Formula, System, Functional, Remark, ΔE_rxn per atom removed (overall reaction) [eV]
non-crystalline AlF3, "reaction Al* + 3 F* + 3 Hacac(g) → Al vacancy + Al(acac)3(g) + 3 HF(g) at a top Al atom (originally bonded to 5 F), 1.39 nm² surface cell", rev-vdW-DF2//r2SCAN+rVV10, r2SCAN+rVV10 missed its lab check on which materials etch; one site of one small amorphous model, 2.78